DFT results

DFT (r2SCAN) predicts that MoTi2Cd (space group P4/mmm) (on the lattice of MgTi2Mo) has a phonon resistivity ρph perpendicular to c at room temperature of 54.54 micro-ohm cm, a phonon-limited electrical resistivity ρc at room temperature of 51.78 micro-ohm cm, an EPC constant λ of 0.972 and an electronic MFP λe (T = 300 K) of 2.679 nm.

Measurements on unstrained Ag0.25Zn0.75 (alloy, P63/mmc) find a band gap of 0 eV (a metal, no gap). DFT-PBEsol gives Zn3Ag (space group I4/mmm) (on the lattice of PdZn3) a calculated band gap Eg of 0.0 eV.

DFT-PBEsol gives Cu6Zn2MgBa3 (space group C2/m) a volume per atom of 22 Å3/atom.

SevenNet-0 (machine-learned potential) predicts that AlK2H5 (space group P4/mmm) has a bulk elastic modulus of 17 GPa.

r²SCAN+SOC predicts that MgRh2ZnGa2 (space group P-3m1) has a formation energy from the elements of -0.5 eV/atom.

HLE17 predicts that PdPtFe2 (space group P4/mmm) (+1.6% biaxial strain in the (001) plane) has a magnetic moment per atom of 1.7 μB/atom.

WC gives Al2Ta3Zr (space group Fmm2) (on the lattice of ZrTa3Ga2) a DOS near EF (about ±0.2 eV) of 0.481 states/eV per atom.

PET-OMAD-S (machine-learned potential) predicts that AlTaSi (space group Fdd2) has a bulk elastic modulus of 159 GPa.

DFT-PBEsol gives ordered Zr0.5Ti0.5As (space group P6_3mc) (remark: without LO-TO splitting) a highest optical phonon frequency at Γ of 296 cm⁻¹.

DFT-PBEsol predicts that PbZn2O4 (space group Cmmm) has a formation energy from the elements of -1.2 eV/atom.

HISS gives Sn3Ca2 (space group Immm) a calculated band gap Eg of 0.0 eV.

Experimentally, ZrSiO4 (phase not stated) has a shear modulus of 109 GPa (isotropic average). Experimentally, ZrSiO4 (zircon, I41/amd) has a Young's modulus of 195 GPa (ceramic, 298 K, monolithic, average of four samples, flexure load-deflection). DFT-PBEsol predicts that reidite (ZrSiO4) (space group I4_1/a) has an isotropic shear modulus μ (Hill approximation) of 110.0 GPa, an E_VRH of 286.8 GPa, a C11 of 436.9 GPa, a C12 of 193.3 GPa, a C13 of 153.8 GPa and a C33 of 342.2 GPa.